Within r²SCAN, GaHfTe (P4/nmm) is found to have an interband ε2 (0.5 eV) of 19, an interband ε2 (0.75 eV) of 24, an interband ε2 (1 eV) of 20, an interband ε2 (1.25 eV) of 15, an interband ε2 (1.5 eV) of 12 and an interband ε2 (2 eV) of 8.5.
Ti₅Mn₃ (P4/mmm) was studied in r²SCAN, where its interband ε2 (3 eV) equals 25 and its interband ε2 (5 eV) equals 9.4.
BiInO₂ (P6₃/mmc) was studied in r²SCAN, where its interband ε2 (3 eV) equals 3.4 and its interband ε2 (5 eV) equals 3.6.
CaLa2Ag6 (P6/mmm) was studied in r²SCAN, where its interband ε2 (3 eV) equals 5.7 and its interband ε2 (5 eV) equals 5.1.
Within r²SCAN, CaPd₁₂Bi₃ (P4/mmm) is found to have an interband ε2 (3 eV) of 12 and an interband ε2 (5 eV) of 6.6.
Hf₆FePt₂ (Amm2) was studied in r²SCAN, where its interband ε2 (3 eV) equals 15 and its interband ε2 (5 eV) equals 10.
Ca₄Rh₂CuZn (P6̄m2) was studied in r²SCAN+rVV10, where its interband ε2 (3 eV) equals 6.0 and its interband ε2 (5 eV) equals 2.6.
Within r²SCAN, MgPd₁₄Al (P4/mmm) is found to have an interband ε2 (0.5 eV) of 90, an interband ε2 (0.75 eV) of 67, an interband ε2 (1 eV) of 51, an interband ε2 (1.25 eV) of 34, an interband ε2 (1.5 eV) of 27 and an interband ε2 (2 eV) of 18.
Ti₅Si₃B (P6₃/mcm) was studied in r²SCAN, where its interband ε2 (3 eV) equals 12 and its interband ε2 (5 eV) equals 11.
ScZrPd₃ (C2/m) was studied in r²SCAN, where its interband ε2 (0.5 eV) equals 57, its interband ε2 (0.75 eV) equals 40, its interband ε2 (1 eV) equals 29, its interband ε2 (1.25 eV) equals 25, its interband ε2 (1.5 eV) equals 19 and its interband ε2 (2 eV) equals 13.
Within r²SCAN, Ti₂Pd₈Sb (C2/m) is found to have an interband ε2 (3 eV) of 19 and an interband ε2 (5 eV) of 7.1.
Sr2Au2Al (C2/m) was studied in r²SCAN, where its interband ε2 (3 eV) equals 5.8 and its interband ε2 (5 eV) equals 4.5.